First-principles data

When the etch step (*O)3SiF + H2O(g) → (*O)2SiF(OH) + *OH (H2O breaking the Si-O back bond; biaxially strained by +4%) on low-cristobalite SiO2(101) carrying 4.9 single silanol (≡Si–OH) sites per nm² (1.76 nm² cell) is calculated with r2SCAN+rVV10 (remark: the reference surface relaxed to a lower form; charges from the smooth valence density), the total Bader charge of the atoms that came from the gas (at the transition state) is -0.04 e and the total Bader charge of the atoms that came from the gas (with the products adsorbed) is -0.11 e.
When the etch step NF3(g) → F (on 2 Zn) + NF2 (on 1 O) (NF3 breaking its N-F bond) on unpassivated surface of amorphous InGaZnO4 (1.16 nm² cell) is calculated with r2SCAN+rVV10 (remark: one patch of a glass that a learned potential made; charges from the smooth valence density), the total Bader charge of the atoms that came from the gas (at the transition state) is -0.11 e and the total Bader charge of the atoms that came from the gas (with the products adsorbed) is -0.61 e.
When the reaction SiCl4 → SiCl3* + Cl* (dissociative adsorption) on anatase TiO2(101), bare (1.16 nm² cell) is calculated with r2SCAN+rVV10 (remark: charges from the smooth valence density), the total Bader charge of the atoms that came from the gas (at the transition state) is 0.02 e and the total Bader charge of the atoms that came from the gas (with the products adsorbed) is 0.27 e.